First-principles data

Compound; Space group; Case; Method; Remark; Result
TiSi2(001) (Strukturbericht C54, clean surface); -; "surface Ti atom (bonded to H and 8 Si; level with the adsorbate-free surface's top heavy atom) beside intact adsorbed SiH2Cl2, adsorption density 0.64 nm⁻²"; r2SCAN ΔSCF on r2SCAN+rVV10 geometries; "its lab check passed, but had no case like this; the thin slab distorts; the surface is metastable, as it has a lower form; its calibration, in a metal, may not carry over; at best metastable, as a reacted form is lower"; Fermi-referenced Ti 2p3/2 XPS binding energy calibrated to a single measured peak 453.91 eV
bixbyite indium(III) oxide; -; Cd replacing In, most stable configuration of each charge state; HSE06; "the supercell may bias an open shell's anisotropy; not checked against measurements"; "algebraically smallest eigenvalue of Pij, the elastic dipole tensor, in the 0 charge state (positive if the crystal expands) 1.3 eV; middle principal value of the elastic dipole tensor Pij at q = 0 (positive = expands the crystal) 3.2 eV; maximum eigenvalue of the elastic dipole tensor Pij for q = 0 (positive = expansive) 4.2 eV"
bare (110) face of tungsten; -; "bis(ethylbenzene)molybdenum adsorbed on a full inhibitor layer of aniline (bound by aniline → C6H6N* + ½ H2; 2.0 per nm²), surface cell area 1.48 nm², p = 10 Pa"; transition-state theory on optB88-vdW//r2SCAN+rVV10; "not checked against measurements; a structure isn't fully relaxed; with estimated vibrations"; log10 θ_mol,eq (fractional, non-reactive) at 250 °C -2.9
adsorbate-free Co (0001) facet; -; "surface Co atom (bonded to 9 Co, and to As of the adsorbate; level with the adsorbate-free surface's top heavy atom; one of 2 alike) beside reacted AsH3 (split into As (on Co) and 3 × H (on Co)), adsorption density 1.19 nm⁻²"; r2SCAN+rVV10; other products may be lower; "length of the shortest cobalt–cobalt bond 2.40 Å; Co-Co bond length (max) 2.57 Å; distance from surface Co to the bonded As atom of the adsorbate 2.29 Å"
wurtzite gallium nitride; P6_3mc; Cr replacing Ga, charge 0, spin 3/2, about C1 symmetry, nucleus: Ga with 4 N at 1.94 to 1.95 Å, 3.21 Å from the atom with the most spin; HSE06; -; "⁶⁹Ga quadrupolar coupling constant CQ -2.12 MHz; asymmetry of the EFG tensor 0.79; spin-up minus spin-down electron count in the atom's Voronoi cell 0.012 electrons; s-projected spin magnetization within the atom's PAW sphere 0.005 electrons; integrated p spin density inside the atomic PAW sphere 0.006 electrons; integrated d spin density inside the atomic PAW sphere 0.002 electrons"
gas-phase DEA channel W(CO)5(PH3) + e⁻ → W(CO)5⁻ + PH3; -; -; r2SCAN-D4//ωB97X-D3(BJ); not checked against measurements; thermodynamic threshold energy at 0 K -0.74 eV
AuBe5; F-43m; r2SCAN structure; PBEsol; -; "ballistic conductance per unit area across the (001) plane 0.572 ×10¹⁵ S/m²; ballistic conductance per unit area across the (110) plane 0.559 ×10¹⁵ S/m²; ballistic conductance per unit area across the (111) plane 0.556 ×10¹⁵ S/m²"
bare (110)-oriented Mo; -; "band of the up-and-down vibration of H bonded to three Mo (mixed with the in-plane vibration of H bonded to three Mo; one mode per cell) at the reacting site before the step Br* + H* → HBr (earlier: HBr dissociates at a bond to H), 1.1 nm² per periodic cell"; PBEsol; such values missed their lab check in r2SCAN+rVV10; harmonic frequency 1166 1/cm